hexagonal BiTeF (P6<sub>3</sub>mc), (0001) in-plane biaxial strain of -2%; DFT (PBEsol); E<sub>strained</sub> − E<sub>unstrained</sub> 5.270 meV/atom; mean biaxial stress (tension positive) -1.607 GPa